First-principles data

TaNi (space group P4/mmm)
functional: HSE06 hybrid DFT
theoretical band-gap energy: 0.00 eV

Se2 Te1 (space group R-3m), +3% isotropic strain within the (0001) plane
functional: vdW-DF-C09
theoretical band-gap energy: 0.00 eV

Ag1 Cu1 (space group R-3m)
functional: AM05
theoretical band-gap energy: 0.00 eV

LaCuS2 (space group P3m1), +0.75% shear strain between [0001] and [1-100]
functional: HSE06 hybrid DFT
theoretical band-gap energy: 2.70 eV